r²SCAN run on SrAl₂O₇B₂ (R3̄c) finished: magnetic moment per atom = 0.0 μ_B/atom
r2SCAN+rVV10 run on AlZn₂AgSe₄ (I4̄2m) finished: magnetic moment per atom = 0.0 μ_B/atom
r2SCAN+rVV10 run on InSb₂Se (C2/m) finished: magnetic moment per atom = 0.0 μ_B/atom
r2SCAN+rVV10 run on simple cubic P finished: magnetic moment per atom = 0.0 μ_B/atom
r2SCAN+rVV10 run on ZnGeP₂O₈ (C2/m) finished: magnetic moment per atom = 0.0 μ_B/atom
r2SCAN+U run on CrAl₂Li₃O₆ (C2/m) finished: magnetic moment per atom = 0.0 μ_B/atom
HSE06 run on BaBi2O4 (C2/m) finished: magnetic moment per atom = 0.0 μ_B/atom
r²SCAN run on BaCdPF (P4/nmm) finished: magnetic moment per atom = 0.0 μ_B/atom
r²SCAN run on Fe₄LuB (P6/mmm) finished: magnetic moment per atom = 1.4 μ_B/atom [measured: saturation moment per atom = 0.87 μB (CeCo4B type, 4.2 K)]
r2SCAN+rVV10 run on ZnCe₂As₄ (Cmm2) (remark: the magnetic order is undecided) finished: magnetic moment per atom = 0.0 μ_B/atom
r²SCAN run on Ag₂SO₃ (P2₁/c) finished: magnetic moment per atom = 0.0 μ_B/atom
r²SCAN run on Au₅BaSi₂ (Pnma) finished: magnetic moment per atom = 0.0 μ_B/atom
r²SCAN run on Cu₅Ge (P6̄2m) finished: magnetic moment per atom = 0.0 μ_B/atom
r2SCAN+rVV10 run on hexagonal ZnIn2S4 (P-3m1) finished: magnetic moment per atom = 0.0 μ_B/atom
r²SCAN run on Rh₄Mg₃B₂ (Cmmm) finished: magnetic moment per atom = 0.0 μ_B/atom
r²SCAN run on CsCl-type WTa finished: magnetic moment per atom = 0.0 μ_B/atom
r²SCAN run on Sn₄Au₃Li (P6₃mc) finished: magnetic moment per atom = 0.0 μ_B/atom
PBEsol run on AlMn₃C (Pm3̄m) finished: magnetic moment per atom = 0.7 μ_B/atom [measured: saturation moment per atom = 0.756 μB]
r2SCAN+U run on IrFeO₄ (P2/c) finished: magnetic moment per atom = 0.5 μ_B/atom
r2SCAN+U run on tetragonal perovskite VPbO₃ finished: magnetic moment per atom = 0.0 μ_B/atom
r²SCAN run on Y₄Sr₃O₉ (R32) finished: magnetic moment per atom = 0.0 μ_B/atom
r2SCAN+U run on Mo₃CoK₄O₁₂ (P1̄) finished: magnetic moment per atom = 0.0 μ_B/atom
r2SCAN+rVV10 run on luzonite-type In₀.₂₅Ga₀.₇₅P finished: magnetic moment per atom = 0.0 μ_B/atom
r²SCAN run on MgYO (Cmce) finished: magnetic moment per atom = 0.0 μ_B/atom